First-principles data

crystal	symmetry	system	theory	remark	result
Ni2Al3	P-3m1	Os on Ni's site	r²SCAN	not checked against measurements	heat of solution of osmium (references: bulk Os and bulk Ni) 0.97 eV
interstitial Zn in amorphous Ga2O3	-	net charge +2, Fermi energy at midgap, cell average over ground-state sites	DD-PBE0 on r2SCAN geometries	not checked against measurements; a learned potential made the glass	solution energy (atomic Zn reference) -4.18 eV
amorphous CaMgSi2O6	-	one He atom, at one cell's lowest site, centred 2.59 Å from the nearest atom of the undisturbed glass, closest contact He to Ca 2.60 Å	r2SCAN on r2SCAN+rVV10 geometries	not checked against measurements; a learned potential made the glass	incorporation energy relative to the isolated gas species (negative if bound) 0.09 eV
MoP	P-6m2	Be on Mo's site	optB86b-vdW on r2SCAN geometries	not checked against measurements	heat of solution of beryllium (references: bulk Be and bulk Mo) 2.63 eV
an extra Co atom in amorphous GeSe	-	charge +1, Fermi level at mid-gap, mean over cells' lowest sites	r²SCAN	not checked against measurements; a learned potential made the glass; charge or spin leaves the guest in some cells	E_sol (ref. bulk Co) 0.02 eV; solution energy (atomic Co reference) -4.61 eV
purple plague	#225	Bi substituting for Al, rich limits set by the pure elements or spontaneous vacancies, ignoring other compounds	optB86b-vdW on r2SCAN geometries	not checked against measurements	defect formation energy of dissolved Bi, Au-rich chemical potentials, bulk Bi reference 1.29 eV; defect formation energy of dissolved Bi, Al-rich chemical potentials, bulk Bi reference 1.95 eV
IrO2	P42/mnm, #136	Y_Ir center, chemical-potential range limited by precipitation of the pure elements or by vacancies forming spontaneously, without other compounds as competing phases	PBEsol on r2SCAN geometries	not checked against measurements	defect formation energy of dissolved Y, Ir-rich chemical potentials, bulk Y reference -5.54 eV; defect formation energy of dissolved Y, O-rich chemical potentials, bulk Y reference -8.19 eV
NiSi2	Fm-3m, #225	He_i center, ground-state configuration, 8 Si and 6 Ni around He, gaseous He as reservoir	PBEsol on rescaled r2SCAN geometries	not checked against measurements	dissolution energy neglecting zero-point vibrations 1.50 eV; ZPE-corrected solution energy (ZPE from r2SCAN) 1.63 eV
NbB2	P6/mmm, #191	O_i center, lowest-energy site, O coordinated by 2 B, O from H2O with H2 released	PBEsol on rescaled r2SCAN geometries	not checked against measurements; the real crystal is probably full of vacancies, unlike this ideal one	dissolution energy neglecting zero-point vibrations 4.47 eV; ZPE-corrected solution energy (ZPE from r2SCAN) 4.30 eV
an extra Co atom in amorphous Zn2SiO4	-	charge 0, mean over cells' lowest sites	DD-PBE0 on r2SCAN geometries	not checked against measurements; a learned potential made the glass; charge or spin leaves the guest in some cells; an electronic state is unsure; this method may prefer other sites	solution energy (atomic Co reference) -2.38 eV
Ti2AlC	P63/mmc, #194	fluorine trapped by the titanium vacancy, F with 3 Ti neighbors, one Al vacates its site to form the antisite Al_Ti, incl. vacancy formation, μ_F from the HF/H2 couple, μ_Ti from pure Ti	r²SCAN	not checked against measurements	dissolution energy neglecting zero-point vibrations 2.25 eV; ZPE-corrected solution energy 2.19 eV
Nb2N	P-31m	Mn on N's site, the lowest of the inequivalent sites, rich limits set by the pure elements or spontaneous vacancies, ignoring other compounds	optB86b-vdW on r2SCAN geometries	not checked against measurements	defect formation energy of dissolved Mn, Nb-rich chemical potentials, bulk Mn reference 3.23 eV; defect formation energy of dissolved Mn, N-rich chemical potentials, bulk Mn reference 6.38 eV
W	Pm-3n, #223	C bound to a monovacancy, ground-state W vacancy site, 6 W around C, vacancy formation counted, C delivered from CH4 with H2 by-product	RPBE on rescaled r2SCAN geometries	not checked against measurements	dissolution energy neglecting zero-point vibrations 5.04 eV; ZPE-corrected solution energy (ZPE from r2SCAN) 4.46 eV
interstitial Ir in amorphous Si2N2O	-	net charge +3, Fermi energy at midgap, cell average over ground-state sites	r²SCAN	not checked against measurements; a learned potential made the glass; the guest binds to a flaw of the glass in some cells	E_sol (ref. bulk Ir) 8.79 eV; solution energy (atomic Ir reference) 1.69 eV
RhSi	Pnma, #62	Fe_Rh center	optB86b-vdW on r2SCAN geometries	not checked against measurements	heat of solution of iron (references: bulk Fe and bulk Rh) 1.17 eV
Mo3Si	Pm-3n	Ag on Mo's site	RPBE on r2SCAN geometries	not checked against measurements	heat of solution of silver (references: bulk Ag and bulk Mo) 3.01 eV